DFT results

When GaAs, doped with 10^18.35 cm⁻³ Be, grown at 500 °C with anion share 0.5 and 10^−0.5 bar of hydrogen, annealed at 500 °C is calculated with r2SCAN, the decimal logarithm of the hole number density per cubic centimetre is 18.35, the acceptor level E_A is 0.0202 eV, the log10 of the solubility limit in cm⁻³ is 20.22 and the supersaturation Δμ is -0.633 eV.